Calculated properties

## Al5N6Sc in P-4m2
DFT-r2SCAN results
calculated minimum direct band gap: 3.230 eV

## α-NaFeO2-type HfN2Sr in R-3m, under biaxial strain of -2% in the (0001) plane
WC results
remark: doubtful: the gap is so narrow that the bands may be crossed or inverted
calculated minimum direct band gap: 0.771 eV

## Ag2GeHgSe4 in I-4
HISS results
calculated minimum direct band gap: 1.294 eV
hole effective mass m_h* harmonically averaged over directions: 0.415 mₑ

## ScSrTe4Y in P2/m, under biaxial strain of +1.6% in the (001) plane
GW (G0W0 from r2SCAN) results
calculated minimum direct band gap: 1.832 eV

## CKN in Pmmn
DFT-r2SCAN results
calculated minimum direct band gap: 5.896 eV

## CdSe2Te2Zn3 in Pm, under biaxial strain of -2.4% in the (010) plane
DD-r2SCANH results
calculated minimum direct band gap: 1.820 eV

## As4Ba4InTl3 in Cm
DFT-r2SCAN results
calculated minimum direct band gap: 1.248 eV

## Br2ClHRb4 in P2/m, -1% uniaxial strain parallel to [001]
DD-r2SCANH results
calculated minimum direct band gap: 6.665 eV